Simulation summary

formula  case  functional  remark  transition-state energy relative to the adsorbed reactant [eV]  transition-state level on the energy profile, with the gas-phase reactant as zero [eV]
reaction Al(iPr-amd)Cl2* → Al(iPr-amd)Cl* + Cl* on Al/Cu-terminated η2-CuAl(001) (axes b < c < a)  iPr-amd: N,N'-diisopropylacetamidinate  r²SCAN+rVV10//rev-vdW-DF2  the same calculation in rev-vdW-DF2 missed its lab check  0.02  -1.81